[harmonic transition-state theory on optB88-vdW//rev-vdW-DF2] the reaction H2* → 2 H* on Al/Co-terminated CoAl(110) precovered with 3.3 N(CH3)2 per nm², 0.91 nm² cell (remark: the same calculation in rev-vdW-DF2 missed its lab check on clean surfaces' barriers; the saddle is mainly another motion than the bond's breaking): lg(k_fwd/s⁻¹) at 200 °C = 10.5, lg(k_fwd/s⁻¹) at 300 °C = 10.7, lg(k_fwd/s⁻¹) at 400 °C = 10.9, common logarithm of the rate constant of the back reaction in s⁻¹ per site, at 300 °C and unit coverages = 1.7, log10 of the reactive sticking probability at 300 °C, assuming no blocking by the layer = -1.2
[harmonic transition-state theory on optB88-vdW//rev-vdW-DF2] the reaction BH2N(C(CH3)(NCH3))(CH3)* → BHN(C(CH3)(NCH3))(CH3)* + H* on Cu(111) (remark: the same calculation in rev-vdW-DF2 missed its lab check on barriers; a lower, chelated state may have been missed): lg(k_fwd/s⁻¹) at 200 °C = 5.9, lg(k_fwd/s⁻¹) at 300 °C = 7.3, lg(k_fwd/s⁻¹) at 400 °C = 8.2
[harmonic transition-state theory on RPBE//rev-vdW-DF2] the reaction Rh(EtCp)(cod)* → Rh(cyclo[C(CHCH3)CHCHCHCH])(cod)* + H* on Rh(211) precovered with 7.9 NH per nm², 1.78 nm² cell, cod: 1,5-cyclooctadiene (remark: may be too fast, as any rise to the separated fragments isn't counted; the reactant is unbound in this method, so this means little): lg(k_fwd/s⁻¹) at 200 °C = 7.6, lg(k_fwd/s⁻¹) at 300 °C = 8.4, lg(k_fwd/s⁻¹) at 400 °C = 9.0
[harmonic transition-state theory on r2SCAN+rVV10//rev-vdW-DF2] reaction cyclo[CH2CH2CH2CHCH2CH2CHCH]* → cod* + H* on Al/Cu-terminated η2-CuAl(001) (axes b < c < a), cod: 1,5-cyclooctadiene (remark: the same calculation in rev-vdW-DF2 missed its lab check on barriers): lg(k_fwd/s⁻¹) at 200 °C = -1.1, lg(k_fwd/s⁻¹) at 300 °C = 1.6, lg(k_fwd/s⁻¹) at 400 °C = 3.5, common logarithm of the rate constant of the back reaction in s⁻¹ per site, at 300 °C and unit coverages = 3.9
[harmonic transition-state theory on RPBE//rev-vdW-DF2] the reaction cyclo[CH(SiI)CHCHCHCH]* → (Cp)* + SiI* on Si-terminated Mo5Si3(110) (remark: a bond is so stretched that an adsorbate may be little more than its pieces; the barrier may be far too high, as the path may not begin at the reactant's lowest pose): lg(k_fwd/s⁻¹) at 200 °C = 9.7, lg(k_fwd/s⁻¹) at 300 °C = 10.5, lg(k_fwd/s⁻¹) at 400 °C = 11.0
[harmonic transition-state theory on RPBE//rev-vdW-DF2] SiH4* → SiH3* + H* on the Si-terminated MnP-type RhSi(011) surface (b < a < c setting) with 12.6 Si nm⁻² preadsorbed, slab area 1.58 × 10⁻¹⁴ cm² per cell (remark: the search may have missed a lower arrangement of the layer; the reactant is unbound in this method, so this means little): lg(k_fwd/s⁻¹) at 200 °C = 7.0, lg(k_fwd/s⁻¹) at 300 °C = 7.8, lg(k_fwd/s⁻¹) at 400 °C = 8.3
[harmonic transition-state theory on rev-vdW-DF2] the reaction MoOCl4* → MoCl4* + O* on Si-terminated tetragonal MoSi2(112) precovered with 7.3 H per nm², 1.24 nm² cell (remark: this method missed its lab check on clean surfaces' barriers; the layer rearranges into a higher form than its reference, and a lower one may exist; the barrier may be too high, as the path starts above the reactants' lowest state; the surface itself rearranges; may be too fast, as any rise to the separated fragments isn't counted): lg(k_fwd/s⁻¹) at 200 °C = -0.4, lg(k_fwd/s⁻¹) at 300 °C = 1.8, lg(k_fwd/s⁻¹) at 400 °C = 3.3
[harmonic transition-state theory on optB88-vdW//rev-vdW-DF2] cleavage of SiH3Cl* into SiH3* and Cl* on the (111) face of Ni/Si-terminated NiSi predosed with 0.6 iPr-dad per square nanometre, 1.54 nm² cell, iPr-dad: 1,4-diisopropyl-1,4-diazabutadiene (remark: the same calculation in rev-vdW-DF2 missed its lab check on clean surfaces' barriers; an adsorbed state may be short-lived; the saddle is mainly another motion than the bond's breaking; further bonds break past the saddle): lg(k_fwd/s⁻¹) at 200 °C = 9.2, lg(k_fwd/s⁻¹) at 300 °C = 9.6, lg(k_fwd/s⁻¹) at 400 °C = 9.9
[harmonic transition-state theory on optB88-vdW//rev-vdW-DF2] reaction Co(iPr-amd)* + O* → Co* + CH3CH(CH3)NC(CH3)(O)NCH(CH3)CH3* on Co(0001), iPr-amd: N,N'-diisopropylacetamidinate (remark: the same calculation in rev-vdW-DF2 missed its lab check on barriers; the path's real top is probably higher; only an estimate, as no saddle converged): log10 k_fwd (s⁻¹ per site, unit coverages) at 200 °C = -9.7, log10 k_fwd (s⁻¹ per site, unit coverages) at 300 °C = -6.0, log10 k_fwd (s⁻¹ per site, unit coverages) at 400 °C = -3.4, common logarithm of the rate constant of the back reaction in s⁻¹ per site, at 300 °C and unit coverages = 9.0
[harmonic transition-state theory on rev-vdW-DF2] the reaction H2* → 2 H* on Co/Si-terminated CoSi(100) precovered with 17.9 H per nm², 1.17 nm² cell (remark: this method missed its lab check on clean surfaces' barriers; getting through the layer probably has a higher barrier): lg(k_fwd/s⁻¹) at 200 °C = 9.3, lg(k_fwd/s⁻¹) at 300 °C = 9.4, lg(k_fwd/s⁻¹) at 400 °C = 9.5, common logarithm of the rate constant of the back reaction in s⁻¹ per site, at 300 °C and unit coverages = 13.1, log10 of the reactive sticking probability at 300 °C, assuming no blocking by the layer = -2.3
[harmonic transition-state theory on r2SCAN+rVV10//rev-vdW-DF2] Hf(NH3)F3(ads) → HfF3(ads) + NH3(ads) on mixed-terminated (Hf/N) HfN(100) (remark: the same calculation in rev-vdW-DF2 missed its lab check on barriers): lg(k_fwd/s⁻¹) at 200 °C = 5.9, lg(k_fwd/s⁻¹) at 300 °C = 7.2, lg(k_fwd/s⁻¹) at 400 °C = 8.1, common logarithm of the rate constant of the back reaction in s⁻¹ per site, at 300 °C and unit coverages = 5.4
[harmonic transition-state theory on optB88-vdW//rev-vdW-DF2] surface reaction SiH3CH3* → SiH2CH3* + H* on silicon-terminated Mo3Si(110) precovered with 3.7 PF3/nm², slab area 1.35 × 10⁻¹⁴ cm² per cell (remark: the same calculation in rev-vdW-DF2 missed its lab check on clean surfaces' barriers; the layer rearranges into a higher form than its reference, and a lower one may exist; the saddle has no imaginary mode on a rigid slab): lg(k_fwd/s⁻¹) at 200 °C = 11.1, lg(k_fwd/s⁻¹) at 300 °C = 11.3, lg(k_fwd/s⁻¹) at 400 °C = 11.5, common logarithm of the rate constant of the back reaction in s⁻¹ per site, at 300 °C and unit coverages = 9.9
[harmonic transition-state theory on optB88-vdW//rev-vdW-DF2] the reaction Al(N(CH3)2)F* → Al(N(CH3)2)* + F* on Al/Ru-terminated RuAl(110) (remark: the same calculation in rev-vdW-DF2 missed its lab check on barriers): lg(k_fwd/s⁻¹) at 200 °C = 4.3, lg(k_fwd/s⁻¹) at 300 °C = 5.9, lg(k_fwd/s⁻¹) at 400 °C = 7.1, common logarithm of the rate constant of the back reaction in s⁻¹ per site, at 300 °C and unit coverages = 12.7
[harmonic transition-state theory on rev-vdW-DF2] bond scission of adsorbed CHOH that gives CH* and OH* on the Al-terminated (100) surface of NiAl (remark: this method missed its lab check on barriers): lg(k_fwd/s⁻¹) at 200 °C = 12.8, lg(k_fwd/s⁻¹) at 300 °C = 12.9, lg(k_fwd/s⁻¹) at 400 °C = 12.9, common logarithm of the rate constant of the back reaction in s⁻¹ per site, at 300 °C and unit coverages = -6.0
[harmonic transition-state theory on optB88-vdW//rev-vdW-DF2] AlH(CH3)2* → AlH(CH3)* + CH3* on the (110) face of RhAl, Al/Rh-terminated, with 7.9 CH3 nm⁻² preadsorbed, slab area 1.01 × 10⁻¹⁴ cm² per cell (remark: the same calculation in rev-vdW-DF2 missed its lab check on clean surfaces' barriers; the surface itself rearranges; the layer rearranges into a higher form than its reference, and a lower one may exist): lg(k_fwd/s⁻¹) at 200 °C = -4.4, lg(k_fwd/s⁻¹) at 300 °C = -1.9, lg(k_fwd/s⁻¹) at 400 °C = -0.1, common logarithm of the rate constant of the back reaction in s⁻¹ per site, at 300 °C and unit coverages = 5.0, log10 of the reactive sticking probability at 300 °C, assuming no blocking by the layer = -13.9
[harmonic transition-state theory on RPBE//rev-vdW-DF2] reaction AlH* → Al* + H* on Al/Cu-terminated θ-CuAl2(101): lg(k_fwd/s⁻¹) at 200 °C = 8.9, lg(k_fwd/s⁻¹) at 300 °C = 9.6, lg(k_fwd/s⁻¹) at 400 °C = 10.0, common logarithm of the rate constant of the back reaction in s⁻¹ per site, at 300 °C and unit coverages = 8.1